At the DFT-r2SCAN level, a Ga atom (bonded to 4 O; 3.99 Å from the defect) at an O vacancy holding two H (charge +2; as one H on metal and a hydroxyl; the missing O was bonded to 1 Ga and 2 Zn; nearest metals Ga at 1.8 Å, Zn at 2.5 Å, Zn at 2.8 Å, In at 3.1 Å and Ga at 3.7 Å) in a-InGaZnO₄ (low density, 4.75 g/cc) (remark: such values missed their lab check; a learned potential made the glass) shows a ⁷¹Ga quadrupole coupling C_Q (eQV_zz/h) of 12.4 MHz and a quadrupolar asymmetry parameter ηQ of 0.68.